Simulation summary

DFT-r2SCAN predicts that RaPtCm2O5 (P4/mbm) has a CBM effective mass of 6.50 m₀.
r²SCAN+rVV10 gives K2PbI4 (Cmmm) a CBM effective mass of 0.67 m₀.